First-principles data

Within r2SCAN+rVV10, the reaction Si-O + H2O → Si-OH + H-O of one molecule with one Si-O bond in amorphous Si4O5N2 (at one 1.64 Å bond picked for a low transition state, with the attacked Si bonded to 3 O and 1 N, and the leaving O to 2 Si at an angle of 94° to the bond, in the product) (remark: a learned potential made the glass) is found to have a Si–O distance (attacked atom to leaving atom) of 3.01 Å, a r(Si_attacked–O_molecule) of 1.64 Å, a distance d(O–H) between the molecule's O and the H being transferred of 2.08 Å and a distance d(O–H) between the leaving and transferred atoms of 0.96 Å. The reaction Si-O + H2O → Si-OH + H-O of one molecule with one Si-O bond in amorphous SiOₓ with x = 1.75 (modelled as Si40O70) (at one 1.63 Å bond picked as typical, with the attacked Si bonded to 4 O, and the leaving O to 2 Si at an angle of 139° to the bond, with the molecule beside it, before it reacts) was studied in r2SCAN+rVV10 (remark: the glass is a bond-switching model), where its Si–O distance (attacked atom to leaving atom) equals 1.62 Å, its r(Si_attacked–O_molecule) equals 3.23 Å, its distance d(O–H) between the molecule's O and the H being transferred equals 0.97 Å and its distance d(O–H) between the leaving and transferred atoms equals 3.80 Å. The reaction Si-O + H2O → Si-OH + H-O of one molecule with one Si-O bond in a-SiO2 (1 OH per 6 Si, Si36O75H6 supercell) (at one 1.61 Å bond picked as typical, with the attacked Si bonded to 4 O, and the leaving O to 2 Si at an angle of 171° to the bond, with the molecule beside it, before it reacts) was studied in r2SCAN+rVV10 (remark: the glass is a bond-switching model), where its Si–O distance (attacked atom to leaving atom) equals 1.62 Å, its r(Si_attacked–O_molecule) equals 3.02 Å, its distance d(O–H) between the molecule's O and the H being transferred equals 0.97 Å and its distance d(O–H) between the leaving and transferred atoms equals 2.19 Å. The reaction Si-O + H2O → Si-OH + H-O of one molecule with one Si-O bond in P-doped silica glass (PSG, atomic P/Si = 1/8, Si32P4O74 supercell) (at one 1.62 Å bond picked as typical, with the attacked Si bonded to 4 O, and the leaving O to 2 Si at an angle of 137° to the bond, in the product) was studied in r2SCAN+rVV10 (remark: the glass is a bond-switching model), where its Si–O distance (attacked atom to leaving atom) equals 3.55 Å, its r(Si_attacked–O_molecule) equals 1.59 Å, its distance d(O–H) between the molecule's O and the H being transferred equals 2.91 Å and its distance d(O–H) between the leaving and transferred atoms equals 1.02 Å. Within r2SCAN+rVV10, the reaction Si-O + HCl → Si-Cl + H-O of one molecule with one Si-O bond in methyl-terminated OSG (SiCOH) with Me/Si ≈ 0.67 (Si27C18O45H54 cell) (at one 1.62 Å bond picked as typical, with the attacked Si bonded to 4 O, and the leaving O to 2 Si at an angle of 139° to the bond, at the transition state) (remark: the glass is a bond-switching model) is found to have a Si–O distance (attacked atom to leaving atom) of 1.82 Å, a r(Si_attacked–Cl_molecule) of 2.52 Å, a distance d(Cl–H) between the molecule's Cl and the H being transferred of 1.85 Å and a distance d(O–H) between the leaving and transferred atoms of 1.02 Å. Within r2SCAN+rVV10, the reaction Si-O + HCl → Si-Cl + H-O of one molecule with one Si-O bond in organosilicate glass (SiCOH) with CH3/Si = 1/3 (Si30C10O55H30 model) (at one 1.62 Å bond picked as typical, with the attacked Si bonded to 4 O, and the leaving O to 2 Si at an angle of 132° to the bond, in the product) (remark: the glass is a bond-switching model) is found to have a Si–O distance (attacked atom to leaving atom) of 3.47 Å, a r(Si_attacked–Cl_molecule) of 2.04 Å, a distance d(Cl–H) between the molecule's Cl and the H being transferred of 3.68 Å and a distance d(O–H) between the leaving and transferred atoms of 0.96 Å. Within r2SCAN+rVV10, the reaction Si-O + H2 → Si-H + H-O of one molecule with one Si-O bond in SiCO glass without hydrogen (carbon content 9 at.%, represented by Si42C10O64) (at one 1.67 Å bond picked for a low transition state, with the attacked Si bonded to 4 O, and the leaving O to 2 Si at an angle of 158° to the bond, with the molecule beside it, before it reacts) (remark: the glass is a bond-switching model) is found to have a Si–O distance (attacked atom to leaving atom) of 1.67 Å, a Si–H distance (attacked atom to the molecule's attacking atom) of 3.58 Å, a distance of the transferred hydrogen from the incoming molecule's attacking hydrogen of 0.75 Å and a distance d(O–H) between the leaving and transferred atoms of 3.32 Å. The reaction Si-O + H2 → Si-H + H-O of one molecule with one Si-O bond in SiO2 (amorphous) (at one 1.65 Å bond picked for a low transition state, with the attacked Si bonded to 4 O, and the leaving O to 2 Si at an angle of 157° to the bond, with the molecule beside it, before it reacts) was studied in r2SCAN+rVV10 (remark: a learned potential made the glass), where its Si–O distance (attacked atom to leaving atom) equals 1.65 Å, its Si–H distance (attacked atom to the molecule's attacking atom) equals 3.30 Å, its distance of the transferred hydrogen from the incoming molecule's attacking hydrogen equals 0.74 Å and its distance d(O–H) between the leaving and transferred atoms equals 2.53 Å. The reaction Si-O + HF → Si-F + H-O of one molecule with one Si-O bond in amorphous Si44O66 (SiOₓ, x = 1.5) (at one 1.63 Å bond picked as typical, with the attacked Si bonded to 3 O and 1 Si, and the leaving O to 2 Si at an angle of 137° to the bond, in the product) was studied in r2SCAN+rVV10 (remark: the glass is a bond-switching model), where its Si–O distance (attacked atom to leaving atom) equals 2.61 Å, its r(Si_attacked–F_molecule) equals 1.62 Å, its distance d(F–H) between the molecule's F and the H being transferred equals 3.18 Å and its distance d(O–H) between the leaving and transferred atoms equals 0.98 Å. Within r2SCAN+rVV10, the reaction Si-O + H2 → Si-H + H-O of one molecule with one Si-O bond in SiOCN (amorphous, 11 at% H, model formula Si40O40N18C10H14) (at one 1.63 Å bond picked as typical, with the attacked Si bonded to 3 O and 1 C, and the leaving O to 2 Si at an angle of 160° to the bond, with the molecule beside it, before it reacts) (remark: the glass is a bond-switching model) is found to have a Si–O distance (attacked atom to leaving atom) of 1.63 Å, a Si–H distance (attacked atom to the molecule's attacking atom) of 2.97 Å, a distance of the transferred hydrogen from the incoming molecule's attacking hydrogen of 0.74 Å and a distance d(O–H) between the leaving and transferred atoms of 2.63 Å. The reaction Si-O + H2O → Si-OH + H-O of one molecule with one Si-O bond in La2Si2O7 (amorphous) (at one 1.64 Å bond picked as typical, with the attacked Si bonded to 4 O, and the leaving O to 1 Si and 2 La at angles of 95° and 118° to the bond, in the product) was studied in r2SCAN+rVV10 (remark: a learned potential made the glass; other bonds change too), where its Si–O distance (attacked atom to leaving atom) equals 3.13 Å, its r(Si_attacked–O_molecule) equals 1.68 Å, its distance d(O–H) between the molecule's O and the H being transferred equals 3.09 Å and its distance d(O–H) between the leaving and transferred atoms equals 0.97 Å. Within r2SCAN+rVV10, the reaction Si-O + H2 → Si-H + H-O of one molecule with one Si-O bond in amorphous HfSiO4 (at one 1.59 Å bond picked for a low transition state, with the attacked Si bonded to 4 O, and the leaving O to 1 Si and 1 Hf at an angle of 103° to the bond, with the molecule beside it, before it reacts) (remark: a learned potential made the glass) is found to have a Si–O distance (attacked atom to leaving atom) of 1.59 Å, a Si–H distance (attacked atom to the molecule's attacking atom) of 3.82 Å, a distance of the transferred hydrogen from the incoming molecule's attacking hydrogen of 0.74 Å and a distance d(O–H) between the leaving and transferred atoms of 2.40 Å. Within r2SCAN+rVV10, the reaction Si-O + H2O → Si-OH + H-O of one molecule with one Si-O bond in MgSiO3 (amorphous) (at one 1.6 Å bond picked for a low transition state, with the attacked Si bonded to 4 O, and the leaving O to 1 Si and 3 Mg at angles of 116°, 118° and 139° to the bond, with the molecule beside it, before it reacts) (remark: a learned potential made the glass; other bonds change too) is found to have a Si–O distance (attacked atom to leaving atom) of 1.61 Å, a r(Si_attacked–O_molecule) of 2.85 Å, a distance d(O–H) between the molecule's O and the H being transferred of 1.01 Å and a distance d(O–H) between the leaving and transferred atoms of 2.67 Å. The reaction Si-O + HF → Si-F + H-O of one molecule with one Si-O bond in borophosphosilicate glass (Si28B6P4O75, B:P:Si = 3:2:14) (at one 1.63 Å bond picked for a low transition state, with the attacked Si bonded to 4 O, and the leaving O to 2 Si at an angle of 126° to the bond, in the product) was studied in r2SCAN+rVV10 (remark: the glass is a bond-switching model), where its Si–O distance (attacked atom to leaving atom) equals 3.42 Å, its r(Si_attacked–F_molecule) equals 1.59 Å, its distance d(F–H) between the molecule's F and the H being transferred equals 2.20 Å and its distance d(O–H) between the leaving and transferred atoms equals 0.97 Å. The reaction Si-O + HF → Si-F + H-O of one molecule with one Si-O bond in organosilica glass (SiCOH) with equimolar CH3 and Si (model composition Si22C22O33H66) (at one 1.63 Å bond picked for a low transition state, with the attacked Si bonded to 3 O and 1 C, and the leaving O to 2 Si at an angle of 132° to the bond, in the product) was studied in r2SCAN+rVV10 (remark: the glass is a bond-switching model), where its Si–O distance (attacked atom to leaving atom) equals 3.63 Å, its r(Si_attacked–F_molecule) equals 1.62 Å, its distance d(F–H) between the molecule's F and the H being transferred equals 1.87 Å and its distance d(O–H) between the leaving and transferred atoms equals 0.97 Å. Within r2SCAN+rVV10, the reaction Si-O + H2O → Si-OH + H-O of one molecule with one Si-O bond in organosilicate glass (SiCOH) with 25% of the bridging O atoms replaced by CH2 (Si32C16O48H32 supercell) (at one 1.62 Å bond picked for a low product, with the attacked Si bonded to 4 O, and the leaving O to 2 Si at an angle of 162° to the bond, with the molecule beside it, before it reacts) (remark: the glass is a bond-switching model) is found to have a Si–O distance (attacked atom to leaving atom) of 1.62 Å, a r(Si_attacked–O_molecule) of 3.01 Å, a distance d(O–H) between the molecule's O and the H being transferred of 0.97 Å and a distance d(O–H) between the leaving and transferred atoms of 2.95 Å. The reaction Si-O + HBr → Si-Br + H-O of one molecule with one Si-O bond in amorphous Si2N2O (at one 1.64 Å bond picked as typical, with the attacked Si bonded to 1 O and 3 N, and the leaving O to 2 Si at an angle of 126° to the bond, at the transition state) was studied in r2SCAN+rVV10 (remark: a learned potential made the glass; the highest of 2 saddles), where its Si–O distance (attacked atom to leaving atom) equals 2.33 Å, its r(Si_attacked–Br_molecule) equals 2.47 Å, its distance d(Br–H) between the molecule's Br and the H being transferred equals 2.41 Å and its distance d(O–H) between the leaving and transferred atoms equals 0.97 Å. The reaction Si-O + HF → Si-F + H-O of one molecule with one Si-O bond in borosilicate glass with four B to 15 Si (modelled as Si30B8O72) (at one 1.63 Å bond picked for a low transition state, with the attacked Si bonded to 4 O, and the leaving O to 2 Si at an angle of 133° to the bond, in the product) was studied in r2SCAN+rVV10 (remark: the glass is a bond-switching model), where its Si–O distance (attacked atom to leaving atom) equals 3.65 Å, its r(Si_attacked–F_molecule) equals 1.61 Å, its distance d(F–H) between the molecule's F and the H being transferred equals 1.61 Å and its distance d(O–H) between the leaving and transferred atoms equals 0.96 Å.